First-principles data

Ca3Pd2Ag (P4/mmm), Cu substituting for Ag, 1 in 4; N12; electronic DOS in a window of about ±0.4 eV centered on the Fermi energy: 0.423 states/eV per atom
Pt2Ta5Ti (P-4m2, #115); DFT (r2SCAN); electronic DOS in a window of about ±0.4 eV centered on the Fermi energy: 0.757 states/eV per atom; G_Hill: 115.0 GPa; polycrystalline Young's modulus (Hill): 296.0 GPa; C11: 456.4 GPa; C12: 122.3 GPa; C13: 120.7 GPa
Cu3Au-type Cu3Pd, vanadium substitutional on copper, 1 in 24; DFT (r2SCAN); electronic DOS in a window of about ±0.4 eV centered on the Fermi energy: 0.363 states/eV per atom; degree of spin polarisation around EF: 16.90 %; net spin magnetisation per cell: 1.571 μ_B; maximum local spin moment: 1.570 μ_B
AsCuOPd (P4/nmm, #129); DFT (PBEsol); electronic DOS in a window of about ±0.4 eV centered on the Fermi energy: 0.544 states/eV per atom